First-principles data

| crystal | case | functional | remark | O 1s XPS binding energy shift (initial-state approximation) referenced to the mean of all O sites in the defect-free film [eV] | O 1s BE shift (initial state only, same atom, defective minus pristine) [eV] |
|---|---|---|---|---|---|
| InGaZnO4 (amorphous, low density, 5.53 g/cm³) | O atom (neighbours Ga at 1.87 Å (which has 4 O), Zn at 1.95 Å (3 O), Zn at 2.05 Å (4 O), In at 2.38 Å (6 O); 3.64 Å from the defect) at an O vacancy holding one H (charge -1; as H on metal; the missing O was bonded to 1 Ga and 2 Zn; nearest metals Ga at 1.8 Å, Zn at 2.1 Å, Zn at 2.6 Å, In at 2.9 Å and Ga at 3.1 Å) | r2SCAN | not checked against measurements; a learned potential made the glass; the structure isn't a minimum in HSE06; it may ionize in a larger cell; metals trap two of the electrons, and in HSE06 such forms are almost never as stable as charge +1; includes a lasting rearrangement of the glass; without the cell's charged background, about 0.2 eV higher per unit of positive charge; with the core hole its sign may differ | 0.40 | 0.39 |